Simulation summary

| formula | system | method | remark | log10 of the zero-point-corrected reverse rate per second (at 125 °C) | log10 of the zero-point-corrected reverse rate per second (at 400 °C) |
|---|---|---|---|---|---|
| structural model 3 of the Si(001)/SiO2 interface | Si dangling bond (backed by three Si, a model of the Pb1 centre) near the interface, 1.0 Å into the Si from interface 1, total charge +1, reaction: Si-H → bare Si + H in a nearby bond | HISS + transition-state theory with a kT/h prefactor | one path at one site in one model; the same calculation in HSE06 missed its lab check | 5.5 | 8.7 |